Cl6InTl2V [P-1] / r2SCAN+U+rVV10 / nearest-neighbour bond length d(V–Cl) 2.39 Å / nearest-neighbour bond length d(In–Cl) 3.03 Å / nearest-neighbour bond length d(Tl–Cl) 3.20 Å
DyGe2Rh2 [I4/mmm] / r²SCAN / L* value 76 / CIELAB a* 1 / CIELAB b* 7 / C* (CIELAB color) 7
Na2AcPuSe4 [P2/m] / r2SCAN+rVV10 / formation energy -1.87 eV/atom
Mo5RhIr4 [P4/mmm] / r²SCAN / K0 324 GPa
F6NaTlZr [P-31c] / r²SCAN / CBM effective mass 1.90 mₑ
Fe8Al3 [R-3m] / r²SCAN / fractional change in magnetic moment per fractional change in volume 0.91 / bulk modulus (K) 140 GPa
UHSI [R3m] / r2SCAN+rVV10 / effective hole mass parallel to the ab plane 4.5 mₑ
Ge2N2O [Imm2] / r²SCAN / conduction-band effective mass along a 0.28 mₑ / me*[001] 0.38 mₑ / electron m* (∥ b) 0.38 mₑ